Calculations on ClCuIn2S3 in R-3m, No. 166 with r2SCAN yield a main component V_zz of the EFG tensor at Cu of 9.23 ×10²¹ V/m², a Cu-site field-gradient asymmetry parameter of 0.00, an unsigned quadrupole coupling constant (QCC) of Cu of 49.1 MHz, a frequency of the uppermost Cu NQR line of 24.6 MHz, a main component V_zz of the EFG tensor at S of 0.47 ×10²¹ V/m² and a S-site field-gradient asymmetry parameter of 0.21.
Calculations on AgBa2Sn7 in P-4m2, No. 115 with r2SCAN yield a main component V_zz of the EFG tensor at Ba of -2.53 ×10²¹ V/m², a Ba-site field-gradient asymmetry parameter of 0.42, an unsigned quadrupole coupling constant (QCC) of Ba of 14.4 MHz, a frequency of the uppermost Ba NQR line of 7.42 MHz, a main component V_zz of the EFG tensor at Ag of 1.31 ×10²¹ V/m² and an Ag-site field-gradient asymmetry parameter of 0.00.
With r²SCAN+rVV10, we obtain for BrCl3CuFr2 in I4mm, No. 107 a main component V_zz of the EFG tensor at Cu of 6.28 ×10²¹ V/m², a Cu-site field-gradient asymmetry parameter of 0.00, an unsigned quadrupole coupling constant (QCC) of Cu of 33.4 MHz, a frequency of the uppermost Cu NQR line of 16.7 MHz, a main component V_zz of the EFG tensor at Br of 27.7 ×10²¹ V/m² and a Br-site field-gradient asymmetry parameter of 0.00.
Calculations on ILaPo in Pmmn, No. 59 with r²SCAN+rVV10 yield a main component V_zz of the EFG tensor at I of -9.97 ×10²¹ V/m², an I-site field-gradient asymmetry parameter of 0.24, an unsigned quadrupole coupling constant (QCC) of I of 166 MHz and a frequency of the uppermost I NQR line of 49.2 MHz.
Calculations on CuNi2Zn in P4/mmm, No. 123 with r2SCAN yield a main component V_zz of the EFG tensor at Ni of -0.91 ×10²¹ V/m², a Ni-site field-gradient asymmetry parameter of 0.79, an unsigned quadrupole coupling constant (QCC) of Ni of 3.58 MHz, a frequency of the uppermost Ni NQR line of 1.97 MHz, a main component V_zz of the EFG tensor at Cu of -0.71 ×10²¹ V/m² and a Cu-site field-gradient asymmetry parameter of 0.00.
Calculations on Y4Ir7Ga6 in Im-3m with r2SCAN yield a main component V_zz of the EFG tensor at Y of 11.3 ×10²¹ V/m², an Y-site field-gradient asymmetry parameter of 0.00, a main component V_zz of the EFG tensor at Ga of -0.80 ×10²¹ V/m², a Ga-site field-gradient asymmetry parameter of 0.00, an unsigned quadrupole coupling constant (QCC) of Ga of 3.31 MHz and a frequency of the uppermost Ga NQR line of 1.66 MHz.
Calculations on Au3SnSr2 in Imm2, No. 44 with r2SCAN yield a main component V_zz of the EFG tensor at Sn of 5.84 ×10²¹ V/m² and a Sn-site field-gradient asymmetry parameter of 0.02.
Calculations on CrF6HgMo in P-31c, No. 163 with r²SCAN+U yield a main component V_zz of the EFG tensor at Cr of 1.13 ×10²¹ V/m², a Cr-site field-gradient asymmetry parameter of 0.00, an unsigned quadrupole coupling constant (QCC) of Cr of 4.10 MHz, a frequency of the uppermost Cr NQR line of 2.05 MHz, a main component V_zz of the EFG tensor at Mo of 4.48 ×10²¹ V/m² and a Mo-site field-gradient asymmetry parameter of 0.00.